First-principles data

Calculations on Sr₂KO₆I (space group R-3, rhombohedral) (-0.75% equibiaxial strain in (11-20)) with SevenNet-l3i5 (machine-learned potential) yield an energy relative to the unstrained cell of 0.498 meV/atom and a mean in-plane stress, positive in tension of -0.657 GPa. Calculations on MgZn2In2Se6 (space group P1) (-2% biaxial strain in the (100) plane) with DFT (r2SCAN) yield an energy relative to the unstrained cell of 4.802 meV/atom and a mean in-plane stress, positive in tension of -1.467 GPa. Calculations on Bi₃YO₄Se₂ (space group Amm2, orthorhombic) (-0.5% equibiaxial strain in (001)) with DFT (r2SCAN) yield an energy relative to the unstrained cell of 0.573 meV/atom and a mean in-plane stress, positive in tension of -1.067 GPa. Calculations on strontium carbonate (SrCO₃) (space group R3m, rhombohedral) (-2.25% equibiaxial strain in (11-20)) with MS0 yield an energy relative to the unstrained cell of 5.659 meV/atom and a mean in-plane stress, positive in tension of -2.739 GPa. Calculations on HgTe (space group P3221) (+3.6% shear strain between [11-20] and [0001]) with DFT-PBEsol yield an energy relative to the unstrained cell of 2.230 meV/atom and a shear stress of 0.665 GPa. Calculations on ordered Si₀.₅Sn₀.₅ (space group P6₃mc, hexagonal) (-0.5% equibiaxial strain in (0001)) with MACE-MPA-0 (machine-learned potential) yield an energy relative to the unstrained cell of 0.511 meV/atom and a mean in-plane stress, positive in tension of -0.607 GPa. Calculations on Be2Mg2Se3Te (space group R3m) (+2% uniaxial strain along [1-100]) with DFT (LDA) yield an energy relative to the unstrained cell of 1.806 meV/atom and a uniaxial stress, positive in tension of 1.306 GPa. With MACE-MPA-0 (machine-learned potential), we obtain for Ru₄Sr₂Si₂AsP (space group Amm2, orthorhombic) (under uniaxial strain of -3% in the [010] direction, other dimensions fixed) an energy relative to the unstrained cell of 13.30 meV/atom and a uniaxial stress, positive in tension of -7.758 GPa.